DFT results

We ran r2SCAN+rVV10 on KNbOCl4 (C2) and found that its magnetic moment is 0.0 μB/atom. We ran HSE on Li2TeS3 (P2_1/c) and found that its magnetic moment is 0.0 μB/atom. We ran r²SCAN on Zr7Nb (P-6m2) and found that its magnetic moment is 0.0 μB/atom. We ran r²SCAN on zinc selenite (ZnSeO3) (P2_1/c) and found that its magnetic moment is 0.0 μB/atom. When calcium dichloride (CaCl2) (I4/m) is calculated with HSE, the magnetic moment is 0.0 μB/atom. We ran r²SCAN on CsAg (Fm-3m) and found that its magnetic moment is 0.0 μB/atom. When Mo3Re3Si2B (P-62m) is calculated with r²SCAN, the magnetic moment is 0.0 μB/atom. We ran r2SCAN+rVV10 on WMoS4 (Cm) and found that its magnetic moment is 0.0 μB/atom. We ran r2SCAN+rVV10 on orthorhombic distrontium germanide and found that its magnetic moment is 0.0 μB/atom. We ran r2SCAN+rVV10 on CdSnAsP (I2_12_12_1) and found that its magnetic moment is 0.0 μB/atom. We ran r2SCAN+rVV10 on niobium monotelluride (NbTe) (Pmmn) and found that its magnetic moment is 0.0 μB/atom. We ran r²SCAN on NaBaNiGa (Cmcm) (remark: the magnetic order is undecided) and found that its magnetic moment is 0.0 μB/atom. We ran r²SCAN on NaSbSe2 (C2/c) and found that its magnetic moment is 0.0 μB/atom. We ran r2SCAN+rVV10 on cubic barium cerium oxide and found that its magnetic moment is 0.0 μB/atom. When NaSbIF3 (P-1) is calculated with r²SCAN, the magnetic moment is 0.0 μB/atom. When CsTl3(TeO3)2 (P2_1) is calculated with r2SCAN+rVV10, the magnetic moment is 0.0 μB/atom.